First-principles data

Formula  Symmetry  Theory  Result
CuTe3  R-3m  r2SCAN+rVV10  width of hyperbolic range 0.00 eV; mean interband ε2 from 800 to 2500 nm 76
Zn2P2Se6  R-3  r2SCAN+rVV10  elastic constant (C11) 107 GPa; elastic constant (C12) 37.9 GPa; elastic constant (C13) 8.0 GPa; elastic constant (C33) 31.9 GPa; elastic constant (C44) 7.7 GPa; elastic constant (C14) -0.1 GPa